{"compound": "amorphous indium gallium zinc oxide with an atomic ratio of In:Ga:Zn = 2:1:2", "system": "Zn atom (bonded to 4 O and 1 H; to 4 O without the defect; 1.75 Å from the defect) at interstitial H (charge -1; as H on metal; nearest metals Zn at 1.6 Å, Zn at 1.7 Å, Ga at 2.8 Å, Zn at 3.3 Å and Ga at 3.3 Å)", "method": "r2SCAN", "remark": "such values missed their lab check; a learned potential made the glass; usually not the lowest form at this charge", "⁶⁷Zn quadrupolar coupling constant C_Q [MHz]": 21.3, "quadrupolar asymmetry parameter η_Q": 0.27}
{"compound": "beta-gallia", "system": "substitutional Ta impurity at the Ga site (TaGa), at the 4i position with 6 O nearest neighbours at 2.00 Å on average", "method": "DD-RSH-CAM", "remark": "a lower state may be missing", "emission bandwidth at 300 K for hole capture by a center of charge +1 [eV]": 0.74}
{"compound": "gaseous 1-dimethylamino-2-methyl-2-propanol (Hdmamp)", "system": "C atom (bonded to 2 H, N and C), isolated molecule", "method": "r²SCAN on r²SCAN+rVV10 geometries", "Bader charge on C in the ground state [e]": 0.33, "atoms-in-molecules (AIM) charge on C with the core vacancy present and its charge counted [e]": -0.74}
{"compound": "gaseous CO(OH)2", "system": "name: carbonic acid", "method": "CCSD(T)//ωB97X-D3(BJ)", "vertical IP [eV]": 11.73, "adiabatic ionization energy [eV]": 11.22}